Computed values

DFT-PBEsol gives YZrPt2 [P4/mmm] a formation enthalpy of -1.04 eV/atom.
DFT (LDA) predicts that CsIBr6 [R-3] has a formation enthalpy of -0.86 eV/atom.